{"compound": "VSe2", "space_group": "Pa-3", "method": "r2SCAN+rVV10", "density [g/cm³]": 5.77, "energy above competing phases [meV/atom]": 31}
{"compound": "Fe2O3", "space_group": "Pmma", "method": "r2SCAN+U", "energy of formation [eV/atom]": -1.62, "lab value": "Fe2O3 (trigonal, R-3c): formation enthalpy = -822.2 kJ/mol (293 K)"}
{"compound": "BaHf5Sn3", "space_group": "Pmmm", "method": "r²SCAN", "net moment [μB/atom]": 0.00}
{"compound": "Ba2RuNbO6", "space_group": "I41/amd", "method": "r²SCAN", "volume [Å³/atom]": 13.4}